{"formula": "amorphous Al2O3 with 7.2 OH per nm²", "case": "octylphosphonic acid adsorbed, 2.22 nm² cell", "xc": "r2SCAN+rVV10", "remark": "includes a surface proton's move; one patch of a glass that a learned potential made; the slab has a lower form", "shortest oxygen–aluminum distance, from the molecule to the surface [Å]": 1.85, "shortest hydrogen–oxygen distance, from the molecule to the surface [Å]": 1.37, "maximum relative elongation of the molecule's O–H bonds on adsorption [%]": 13, "net QTAIM (Bader) charge of the adsorbed species [e]": -0.12}